| crystal | symmetry | functional | remark | result |
|---|---|---|---|---|
| RbCu2VS4 | #40 | r²SCAN | without LO-TO splitting | highest Γ-point phonon frequency 484 cm⁻¹ |
| Zn4V2O9 | #4 | r²SCAN | - | frequency of the highest polar LO mode 987 cm⁻¹ |